DFT results

hybrid DFT (HSE06) run on Sm2HgO4 (C2/m) finished: density ρ = 8.41 g/cc, decomposition energy (negative if stable) = -46 meV/atom
r2SCAN+rVV10 run on Ga2Al4O8(O2) (Pnnm) finished: density ρ = 3.54 g/cc, decomposition energy (negative if stable) = 136 meV/atom, cohesive energy = 5.74 eV per atom
DFT (r2SCAN) run on ScHfSn (P4/nmm) finished: density ρ = 8.12 g/cc, decomposition energy (negative if stable) = 6 meV/atom, cohesive energy = 5.11 eV per atom, total density of states (TDOS) at EF = 0.52 per eV per atom
DFT (r2SCAN) run on RhCu4 (I4/m) finished: density ρ = 9.88 g/cc, decomposition energy (negative if stable) = 23 meV/atom, cohesive energy = 4.18 eV per atom, total density of states (TDOS) at EF = 0.37 per eV per atom
DFT (r2SCAN) run on Zr2Sn (I4/mmm) finished: density ρ = 7.29 g/cc, decomposition energy (negative if stable) = 34 meV/atom, cohesive energy = 5.41 eV per atom, total density of states (TDOS) at EF = 0.66 per eV per atom
DFT (r2SCAN) run on Al2Te3 (Cc) finished: density ρ = 4.46 g/cc, decomposition energy (negative if stable) = 11 meV/atom, cohesive energy = 3.35 eV per atom [experimental value: Al2Te3 (phase not stated): density = 4.5 g/cm³ (300 K), cohesive energy = 3.36 eV per atom (heats of formation)]
rev-vdW-DF2 run on Bi2OS2 (P4/nmm) finished: density ρ = 7.51 g/cc, decomposition energy (negative if stable) = -7 meV/atom
PBE0 run on K8Li8Pb7GeF48 (P312) finished: density ρ = 3.92 g/cc, decomposition energy (negative if stable) = 1 meV/atom
DFT (r2SCAN) run on Zr4RuPd (P4/mmm) finished: density ρ = 8.11 g/cc, decomposition energy (negative if stable) = 22 meV/atom, cohesive energy = 5.99 eV per atom, total density of states (TDOS) at EF = 0.83 per eV per atom
DFT (r2SCAN) run on AgCuInGaTe4 (I-4) finished: density ρ = 5.90 g/cc, decomposition energy (negative if stable) = 6 meV/atom, cohesive energy = 2.99 eV per atom
DFT (r2SCAN) run on Zr36GaGe17N18 (P-6m2) finished: density ρ = 7.03 g/cc, decomposition energy (negative if stable) = 136 meV/atom, cohesive energy = 6.27 eV per atom, total density of states (TDOS) at EF = 0.38 per eV per atom
r2SCAN+U run on Mg3InV16O36 (I4) finished: density ρ = 4.04 g/cc, decomposition energy (negative if stable) = 70 meV/atom
DFT (r2SCAN) run on Ti2AsTe2 (R-3m) finished: density ρ = 5.91 g/cc, decomposition energy (negative if stable) = -3 meV/atom, cohesive energy = 4.28 eV per atom, total density of states (TDOS) at EF = 0.45 per eV per atom
DFT-PBEsol run on In5Bi (R32) finished: density ρ = 8.10 g/cc, decomposition energy (negative if stable) = 21 meV/atom, total density of states (TDOS) at EF = 0.48 per eV per atom
r2SCAN+rVV10 run on CaRhIn (Pnma) finished: density ρ = 6.64 g/cc, decomposition energy (negative if stable) = -14 meV/atom, cohesive energy = 4.16 eV per atom, total density of states (TDOS) at EF = 0.50 per eV per atom
r2SCAN+rVV10 run on BaAl2Te4 (P4/nbm) finished: density ρ = 4.73 g/cc, decomposition energy (negative if stable) = -70 meV/atom, cohesive energy = 3.86 eV per atom
DFT (r2SCAN) run on Ti2In2C (P-3m1), without spin polarization finished: density ρ = 6.74 g/cc, cohesive energy = 4.91 eV per atom, total density of states (TDOS) at EF = 0.574 per eV per atom
r2SCAN+U run on Sr7Cu16TiO24 (C2) finished: density ρ = 5.46 g/cc, decomposition energy (negative if stable) = 99 meV/atom
r2SCAN+rVV10 run on V2P3O10 (P21/m) finished: density ρ = 3.42 g/cc, decomposition energy (negative if stable) = 24 meV/atom, cohesive energy = 5.75 eV per atom
r2SCAN+rVV10 run on Ge2SiSe6 (C2/c) finished: density ρ = 4.48 g/cc, decomposition energy (negative if stable) = 51 meV/atom, cohesive energy = 3.56 eV per atom
DFT (r2SCAN) run on Sc3IrO6 (R-3) finished: density ρ = 5.99 g/cc, decomposition energy (negative if stable) = 74 meV/atom, cohesive energy = 6.66 eV per atom
DFT (r2SCAN) run on Pb16Zn4Ti4Nb7SbO48 (Cm) finished: density ρ = 8.17 g/cc, decomposition energy (negative if stable) = 36 meV/atom, cohesive energy = 5.30 eV per atom
DFT (r2SCAN) run on Ba2ZnMoO6 (Fm-3m) finished: density ρ = 6.62 g/cc, decomposition energy (negative if stable) = -7 meV/atom, cohesive energy = 5.40 eV per atom
DFT (r2SCAN) run on Fe3Co (P63/mmc) finished: density ρ = 8.01 g/cc, decomposition energy (negative if stable) = 230 meV/atom, cohesive energy = 4.58 eV per atom, total density of states (TDOS) at EF = 0.69 per eV per atom
r2SCAN+rVV10 run on Ge7Si9 (P1) finished: density ρ = 3.75 g/cc, decomposition energy (negative if stable) = 7 meV/atom, cohesive energy = 4.48 eV per atom
DFT (r2SCAN) run on NiIr7N16 (P1) finished: density ρ = 12.47 g/cc, decomposition energy (negative if stable) = 336 meV/atom, cohesive energy = 5.14 eV per atom, total density of states (TDOS) at EF = 0.15 per eV per atom
DFT (r2SCAN) run on Zr3Ga3Al (C2/m) finished: density ρ = 6.51 g/cc, decomposition energy (negative if stable) = 15 meV/atom, cohesive energy = 4.84 eV per atom, total density of states (TDOS) at EF = 0.44 per eV per atom
r2SCAN+U run on Ba7SnW16O48 (Cm) finished: density ρ = 7.08 g/cc, decomposition energy (negative if stable) = 75 meV/atom
r2SCAN+U run on Ba2La2Co4O11 (Pmmm) finished: density ρ = 6.61 g/cc, decomposition energy (negative if stable) = 18 meV/atom, total density of states (TDOS) at EF = 0.11 per eV per atom
r2SCAN+rVV10 run on K3SbSe4 (R3c) finished: density ρ = 3.66 g/cc, decomposition energy (negative if stable) = -29 meV/atom, cohesive energy = 3.07 eV per atom
r2SCAN+rVV10 run on Ta3GeN (Cmcm) finished: density ρ = 14.77 g/cc, decomposition energy (negative if stable) = 86 meV/atom, cohesive energy = 7.53 eV per atom, total density of states (TDOS) at EF = 0.35 per eV per atom
DFT (r2SCAN) run on DyPdZn (P-62m) finished: density ρ = 9.61 g/cc, decomposition energy (negative if stable) = 12 meV/atom, total density of states (TDOS) at EF = 0.67 per eV per atom